Crystal; Case; Functional; Remark; Atomic s spin population ρ_s in the PAW sphere [electrons]; α minus β p-electron population in the atom's PAW sphere [electrons]; d-projected spin population within the atomic PAW sphere [electrons]
amorphous InGaZnO4 quenched at 270 K/ps; "In atom (neighbours O at 2.09, 2.12, 2.21, 2.26 and 2.27 Å; nearest metal Ga at 2.93 Å; 2.42 Å from the defect) at an O vacancy holding one H (charge 0; as H on metal; the missing O was bonded to 1 In, 1 Ga and 2 Zn; nearest metals Ga at 1.8 Å, Zn at 2.1 Å, In at 2.4 Å, Zn at 2.6 Å and Ga at 2.6 Å)"; HSE06 on r²SCAN geometries; "a learned potential made the glass; this form is never the stable one in HSE06"; 0.063; 0.067; 0.016